Formula; Symmetry; Theory; Remark; Hole mass (harmonic mean over directions) [m_e]
AlFeB2O6; R-3; DFT (LDA); "not the ground state; doubtful"; 2.524
YCuS2; P-421m; r2SCAN+D3(BJ); doubtful; 1.025